DFT results

[scalar-relativistic r2SCAN] isolated Br⁰–Pb⁰ atom pair, most stable electronic state found within the spin-unrestricted approach: net unpaired electron count at an internuclear distance of 2.4 Å = 1
[scalar-relativistic PBE0] isolated Sc⁰–I⁰ atom pair, most stable electronic state found within the spin-unrestricted approach (remark: unlike r2SCAN's): net unpaired electron count at an internuclear distance of 1.6 Å = 0.00, net unpaired electron count at an internuclear distance of 2.2 Å = 0.00